First-principles data

formula & symmetry & theory & formation energy per atom [eV/atom] \\
\hline
SnPbSi & Cm & PBE & 0.2 \\